compound  space group  system  theory  result
intermetallic NbCoPb  F-43m  at the lattice parameters of NbIrPb  PET-OMat-S (machine-learned potential)  lowest optical phonon at the zone centre (negative if imaginary) 132.2 cm⁻¹
Ba2GeI6  R-3m  -  rVV10  lowest optical phonon at the zone centre (negative if imaginary) -47.34 cm⁻¹
NaGaSTe  Cc  -  PBEsol  lowest optical phonon at the zone centre (negative if imaginary) 36.87 cm⁻¹; mean electronic relative permittivity 6.027; long-wavelength refractive index (mean over directions) 2.455
NaAg3ZrSe4 (sodium silver zirconium selenide)  P-43m  biaxial ε∥ = -2%, (111) plane  PBEsol  lowest optical phonon at the zone centre (negative if imaginary) 37.46 cm⁻¹; mean electronic relative permittivity 6.080; long-wavelength refractive index (mean over directions) 2.466